ZnInAlS4 [I-4], +3% isotropic strain within the (100) plane by r2SCAN+D3(BJ)-ATM -> computed direct band gap 2.524 eV
ordered In0.5Ga0.5S [Pmn2_1] by DFT-r2SCAN -> computed direct band gap 2.337 eV
rutile germania [P4_2/mnm], uniaxial strain ∥ [001]: -0.8% by evGW@r2SCAN -> computed direct band gap 4.962 eV; vs observed: unstrained GeO2 (rutile, P42/mnm): band gap 4.68 eV
Li2BaSe2 [P-3m1] by DFT-HSE06 -> computed direct band gap 3.823 eV
ZnSiN2 [I-42d], +1% biaxial strain in the (110) plane by r2SCAN0 -> computed direct band gap 5.853 eV
YIn3GaN5 [R3m], lattice parameters set to ScIn3GaN5 values by evGW0@r2SCAN -> computed direct band gap 1.042 eV
ScAgS2 [P3m1] by DFT (LDA) -> computed direct band gap 1.814 eV
BaYSe2F [P4/mmm], -3% biaxial strain in the (001) plane by DFT-r2SCAN -> computed direct band gap 2.212 eV
Na2MgGeTe4 [I-4] by DFT-PBEsol -> computed direct band gap 1.047 eV
PdP2O6 [Pmna], uniaxial ε_[100] = +3%, ε_⊥ = 0 by optB88-vdW -> computed direct band gap 1.692 eV
InGaBP3 [Imm2] by HSEsol -> computed direct band gap 1.179 eV
VMnAl2 [F-43m], -1% uniaxial strain along [110] by DFT-HSE06 -> computed direct band gap 0.673 eV, strain energy per atom 0.342 meV atom⁻¹, applied uniaxial stress (σ > 0 for tension) -0.892 GPa
ordered BeSn0.5Ge0.5As2 [I-4] by mBEEF -> computed direct band gap 1.366 eV
cubic sodium tantalum oxide by PBEsol0 -> computed direct band gap 5.137 eV; vs observed: NaTaO3 (orthorhombic perovskite, Pnma): band gap 4.0 eV
ScInAlN3 [P3m1], uniaxial strain ∥ [1-100]: -1.5% by DFT-HSE06 -> computed direct band gap 3.406 eV
ordered Ba0.5Ca0.5AgTeF [P4mm], pressurized to 2 GPa by DFT-HSE06 -> computed direct band gap 2.325 eV